DFT results

With DFT (r2SCAN), we obtain for Al3CdPd12 (space group Im-3m, cubic) a density of 10.24 g/cc, an average nearest-neighbor distance ⟨dNN⟩ of 2.724 angstrom, a lattice parameter along the a axis of 7.813 angstrom, a mean Cd–neighbor distance (12 nearest neighbors) of 2.807 angstrom and a mean Al–neighbor distance (12 nearest neighbors) of 2.748 angstrom.
Calculations on Ba2UMnS2O4 (space group I4/mmm) with DFT (PBEsol) yield a density of 6.229 g/cc, an average nearest-neighbor distance ⟨dNN⟩ of 2.313 angstrom, a lattice parameter along the a axis of 6.062 angstrom, a length of lattice vector c of 10.10 angstrom, a mean O–neighbor distance (2 nearest neighbors) of 2.143 angstrom and a mean S–neighbor distance (2 nearest neighbors) of 2.524 angstrom.
With DFT (PBEsol), we obtain for Cu4Zn2SnGeSe8 (space group C2) a density of 5.675 g/cc, an average nearest-neighbor distance ⟨dNN⟩ of 2.404 angstrom, a lattice parameter along the a axis of 7.946 angstrom, a lattice parameter b of 11.19 angstrom, a length of lattice vector c of 7.949 angstrom and a conventional unit-cell parameter β of 90.01 °.
With DFT (r2SCAN), we obtain for Nb2Pt2Ag5Pd3 (space group Cm) a density of 12.23 g/cc, an average nearest-neighbor distance ⟨dNN⟩ of 2.739 angstrom, a lattice parameter along the a axis of 8.055 angstrom, a lattice parameter b of 7.577 angstrom, a length of lattice vector c of 6.698 angstrom and a conventional unit-cell parameter β of 107.6 °.
Calculations on HfScZn3Zr (space group I4/mmm, tetragonal) with DFT (r2SCAN) yield a density of 7.806 g/cc, an average nearest-neighbor distance ⟨dNN⟩ of 2.857 angstrom, a lattice parameter along the a axis of 4.664 angstrom, a length of lattice vector c of 19.98 angstrom, a mean Zr–neighbor distance (8 nearest neighbors) of 2.869 angstrom and a mean Hf–neighbor distance (8 nearest neighbors) of 2.869 angstrom.
With DFT (PBEsol), we obtain for CrPd2V5 (space group P-4m2, tetragonal) a density of 8.149 g/cc, an average nearest-neighbor distance ⟨dNN⟩ of 2.430 angstrom, a lattice parameter along the a axis of 4.732 angstrom, a length of lattice vector c of 4.727 angstrom, a mean Cr–neighbor distance (14 nearest neighbors) of 2.746 angstrom and a mean V–neighbor distance (14 nearest neighbors) of 2.749 angstrom.
With DFT (r2SCAN), we obtain for Ir2Se3TeZr12 (space group P-6, hexagonal) a density of 8.298 g/cc, an average nearest-neighbor distance ⟨dNN⟩ of 2.783 angstrom, a lattice parameter along the a axis of 7.631 angstrom, a length of lattice vector c of 7.315 angstrom, a mean Te–neighbor distance (9 nearest neighbors) of 2.984 angstrom and a mean Se–neighbor distance (9 nearest neighbors) of 2.905 angstrom.
With hybrid DFT (HSE06), we obtain for AuBr3ClNa5 (space group Cm, monoclinic) a density of 3.713 g/cc, an average nearest-neighbor distance ⟨dNN⟩ of 2.921 angstrom, a lattice parameter along the a axis of 13.98 angstrom, a lattice parameter b of 4.169 angstrom, a length of lattice vector c of 10.37 angstrom and a conventional unit-cell parameter β of 119.7 °.
With hybrid DFT (HSE06), we obtain for SnGe2SiSe7S (space group P1) a density of 4.205 g/cc, an average nearest-neighbor distance ⟨dNN⟩ of 2.310 angstrom, a lattice parameter along the a axis of 5.995 angstrom, a lattice parameter b of 6.026 angstrom, a length of lattice vector c of 9.586 angstrom and a mean Se–neighbor distance (2 nearest neighbors) of 2.388 angstrom.
Calculations on GeSe3Sn2Te (space group Cm, monoclinic) with DFT (PBEsol) yield a density of 6.104 g/cc, an average nearest-neighbor distance ⟨dNN⟩ of 2.787 angstrom, a lattice parameter along the a axis of 14.71 angstrom, a lattice parameter b of 3.961 angstrom, a length of lattice vector c of 6.956 angstrom and a conventional unit-cell parameter β of 115.0 °.
With DFT (r2SCAN), we obtain for AgAuGa2Mg2Zr (space group P2/m, monoclinic) a density of 7.323 g/cc, an average nearest-neighbor distance ⟨dNN⟩ of 2.687 angstrom, a lattice parameter along the a axis of 7.615 angstrom, a lattice parameter b of 4.391 angstrom, a length of lattice vector c of 8.325 angstrom and a conventional unit-cell parameter β of 107.9 °.
Calculations on GePt2 (space group Pnma, orthorhombic) with DFT (r2SCAN) yield a density of 16.36 g/cc, an average nearest-neighbor distance ⟨dNN⟩ of 2.456 angstrom, a lattice parameter along the a axis of 6.647 angstrom, a lattice parameter b of 3.520 angstrom, a length of lattice vector c of 8.033 angstrom and a mean Pt–neighbor distance (13 nearest neighbors) of 2.927 angstrom.
With DFT (r2SCAN), we obtain for O4SiSn (space group Pc, monoclinic) a density of 3.326 g/cc, an average nearest-neighbor distance ⟨dNN⟩ of 1.727 angstrom, a lattice parameter along the a axis of 5.338 angstrom, a lattice parameter b of 7.632 angstrom, a length of lattice vector c of 5.167 angstrom and a conventional unit-cell parameter β of 90.66 °.
Calculations on C2In12NP3 (space group P1, triclinic) with DFT (r2SCAN) yield a density of 6.766 g/cc, an average nearest-neighbor distance ⟨dNN⟩ of 2.458 angstrom, a lattice parameter along the a axis of 6.352 angstrom, a lattice parameter b of 7.441 angstrom, a length of lattice vector c of 8.240 angstrom and a mean N–neighbor distance (6 nearest neighbors) of 2.432 angstrom.
Calculations on Cd4S3Te3Zn2 (space group Cm, monoclinic) with hybrid DFT (HSE06) yield a density of 5.242 g/cc, an average nearest-neighbor distance ⟨dNN⟩ of 2.545 angstrom, a lattice parameter along the a axis of 22.78 angstrom, a lattice parameter b of 4.254 angstrom, a length of lattice vector c of 6.925 angstrom and a conventional unit-cell parameter β of 90.13 °.
Calculations on Cd2S3Zn (space group Cc, monoclinic) with hybrid DFT (HSE06) yield a density of 4.548 g/cc, an average nearest-neighbor distance ⟨dNN⟩ of 2.418 angstrom, a lattice parameter along the a axis of 7.010 angstrom, a lattice parameter b of 12.19 angstrom, a length of lattice vector c of 6.990 angstrom and a conventional unit-cell parameter β of 109.1 °.